rhombohedral BiAlSe₃ (R3m, No. 160) by r²SCAN+D3(BJ) → mean electron effective mass 0.31 m_e